DFT results

## NbAl3 [I4/mmm], dissolved V, rich limits set by the pure elements or spontaneous vacancies, ignoring other compounds
RPBE on r2SCAN geometries results
remark: the same calculation in r2SCAN missed its lab check; this route is in doubt
equilibrium activation energy of diffusion by Al vacancies, from its most stable site (Nb-rich): 2.43 eV
equilibrium activation energy of diffusion by Al vacancies, from its most stable site (Al-rich): 5.22 eV

## AuAl2 [Fm-3m], dissolved Pt, rich limits set by the pure elements or spontaneous vacancies, ignoring other compounds
optB86b-vdW on r2SCAN geometries results
remark: the same calculation in r2SCAN missed its lab check; this route is in doubt
equilibrium activation energy of diffusion by Al vacancies, from its most stable site (Au-rich): 3.06 eV
equilibrium activation energy of diffusion by Al vacancies, from its most stable site (Al-rich): 5.70 eV